Ga13 In3 (space group Pmm2, No. 25)
functional: DFT-r2SCAN
states at the Fermi level: 0.37 per eV per atom

Mo1 Ru3 Y2 (space group R-3m, No. 166)
functional: DFT-r2SCAN
unscreened plasma energy of free electrons: 4.70 eV
least unscreened plasma energy over polarisations: 4.35 eV
lowest plasmon: 10.84 eV
plasmonic quality −ε1/ε2 at 633 nm: 0.01
sunlight absorbed by an opaque piece: 36 %
daylight through a 10 nm film: 13 %

Fe3 Th7 (space group P63mc, No. 186)
functional: DFT-r2SCAN
states at the Fermi level: 1.03 per eV per atom

Np1 O6 Rb1 Ta1 (space group Imma, No. 74)
functional: r2SCAN shifted to the HSE06 gap
onset of direct absorption at 1 per μm: 3.94 eV
theoretical onset above band gap: 0.51 eV
onset of direct absorption at 10 per μm: 4.19 eV
direct absorption at 589 nm: 0.00 per μm
efficiency of an ideal solar cell 0.5 μm thick by direct absorption: 0.2 %

Ga3 Mg2 Ru1 (space group R-3m, No. 166)
functional: DFT-r2SCAN
elastic constant (C11): 162 GPa
elastic constant (C12): 60.1 GPa
elastic constant (C13): 67.4 GPa
elastic constant (C33): 249 GPa
elastic constant (C44): 76.6 GPa
elastic constant (C14): 16.8 GPa

Ba3 Bi2 Ca1 O9 (space group Immm, No. 71)
functional: DFT-r2SCAN
electron mass (along a): 0.42 m_e
electron mass (along b): 0.50 m_e
electron mass (along c): 0.58 m_e

Cs1 Ga2 H8 K1 (space group R-3, No. 148)
functional: r2SCAN shifted to the HSE06 gap
refractive index at long wavelengths: 1.59
electronic permittivity: 2.54
refractive index at 589 nm: 1.62
birefringence at long wavelengths: 0.005
birefringence at 589 nm: 0.005
Abbe number: 32

Au3 La3 Pd1 (space group Imm2, No. 44)
functional: DFT-r2SCAN
states at Fermi level with spin-orbit coupling: 0.73 per eV per atom

Ac1 Cu3 F12 Rb2 (space group R-3m, No. 166)
functional: DFT-r2SCAN
states at the Fermi level: 0.043 per eV per atom

F5 Rb1 Tl4 (space group I4/m, No. 87)
functional: DFT-r2SCAN
hole mass (in the ab plane): 1.1 m_e
hole mass (along c): 0.71 m_e

Ba3 Fe2 O9 W1 (space group P63mc, No. 186)
functional: r2SCAN+U
energy above hull: 0.0 meV/atom
density: 6.90 g/cm³

Se4 Ti2 Zr1 (space group C2/m, No. 12)
functional: DFT-r2SCAN
mean Bader basin volume (Zr): 14.4 Å³
mean Bader basin volume (Ti): 10.9 Å³
mean Bader basin volume (Se): 28.3 Å³

Cu1 Lu1 S2 (space group P3m1, No. 156)
functional: DFT-r2SCAN
mean Bader charge (Lu): 1.95 e
mean Bader charge (Cu): 0.52 e
mean Bader charge (S): -1.23 e

Ba3 Fe2 Mn1 O8 (space group P-3m1, No. 164)
functional: DFT-HSE06
theoretical band gap: 2.4 eV

BaB4Se7 (space group Pmn21)
functional: DFT-r2SCAN
energy above hull: 21 meV/atom
cohesive energy: 4.28 eV/atom
density: 5.10 g/cm³

Ag5PdSe5 (space group C2/m)
functional: DFT-r2SCAN
resistivity times mean free path along worst axis: 35.2 ×10⁻¹⁶ Ω m²

Ba4 Rh1 (space group Cmce, No. 64)
functional: r2SCAN+rVV10
volume: 51 Å³ per atom

CsTlSnSe3 (space group C2/m)
functional: r2SCAN+rVV10
band centre from the valence band top (filled shells, Sn 5s): -7.71 eV
electrons per atom (filled shells, Sn 5p): 2.1
electrons per atom (filled shells, Se 4p): 4.6
band centre from the valence band top (filled shells, Se 4p): -1.57 eV

Cs2SO4 (space group Pnma)
functional: DFT-r2SCAN
hole mass (along a): 5.5 m_e
hole mass (along b): 17 m_e

Hf5 N2 Zr2 (space group C2/m, No. 12)
functional: DFT-r2SCAN
reflectance (450 nm): 48 %
reflectance (550 nm): 53 %
reflectance (633 nm): 56 %
reflectance (650 nm): 56 %

NiVO3 (space group P-1)
functional: DFT-HSE06
theoretical least direct gap: 2.72 eV

Ni2 Y1 Zn10 (space group Cmcm, No. 63)
functional: DFT-r2SCAN
states at the Fermi level: 0.39 per eV per atom

TlYCo2Cl8 (space group R-3)
functional: DFT-HSE06
theoretical band gap: 4.3 eV

Li1 O6 Pu2 Rb3 (space group C2/m, No. 12)
functional: r2SCAN+U
sizes of spin moments (with spin-orbit coupling, Pu): 3.42 μB
net spin moment (with spin-orbit coupling): 7.68 μB per formula unit